[r2SCAN meta-GGA] Ba5Sr12Ca (No. 65): V/N = 58.5 A^3/atom
[r2SCAN meta-GGA] MgMnPd14 (No. 123): V/N = 15.0 A^3/atom
[r2SCAN meta-GGA] La3Pd2CuIn3 (No. 189): V/N = 23.9 A^3/atom
[r2SCAN meta-GGA] Sc2CoCuIn4 (No. 38): V/N = 19.3 A^3/atom
[r2SCAN meta-GGA] K3Pa4O12 (Im-3m): V/N = 17.0 A^3/atom
[r2SCAN meta-GGA] CaPtZnGe2 (No. 119): V/N = 18.6 A^3/atom
[r2SCAN meta-GGA] CaZn4Si3 (P4/mmm): V/N = 17.4 A^3/atom
[r²SCAN+U+rVV10] CoSbO2Br (P21/m): V/N = 16.8 A^3/atom
[r2SCAN meta-GGA] Y2W2O9 (No. 60): V/N = 13.0 A^3/atom
[r2SCAN meta-GGA] Pd2Zn (No. 62): V/N = 14.3 A^3/atom
[r2SCAN meta-GGA] La2PdAg3 (No. 25): V/N = 24.2 A^3/atom
[r2SCAN meta-GGA] Nb4FeSi (No. 124): V/N = 16.2 A^3/atom
[r2SCAN meta-GGA] Sc2AgAl (No. 123): V/N = 19.7 A^3/atom
[r2SCAN meta-GGA] La5AuZn4 (P4/mmm): V/N = 26.5 A^3/atom
[r2SCAN meta-GGA] Ta2Nb5Mo4 (No. 12): V/N = 17.0 A^3/atom
[r²SCAN+rVV10] Rb2KGaBr4 (No. 10): V/N = 36.1 A^3/atom